[r²SCAN] GB self-diffusion in fcc-Cu along the Σ9(114)[11̄0] STGB (remark: this method missed its lab check): vacancy migration barrier along [11̄0] (Cu vacancy) = 0.28 eV, vacancy migration barrier along [221̄] (Cu vacancy) = 0.60 eV, migration energy of the Cu self-interstitial atom (SIA) in the [11̄0] direction = 0.34 eV, migration energy of the Cu self-interstitial atom (SIA) in the [221̄] direction = 0.48 eV
[RPBE] Cu self-diffusion along the coincidence interface of Cu(111) with N-terminated TiN(111), matched at 4:3 surface cells, rotated by 30°, TiN strained by -2.4% and -2.4% (remark: the same calculation in r2SCAN missed its lab check; an idealized interface; may depend on the cell's width): vacancy migration barrier along [1̄01] (Cu vacancy) = 0.33 eV, vacancy migration barrier along [12̄1] (Cu vacancy) = 0.33 eV, migration energy of the Cu self-interstitial atom (SIA) in the [1̄01] direction = 0.11 eV, migration energy of the Cu self-interstitial atom (SIA) in the [12̄1] direction = 0.11 eV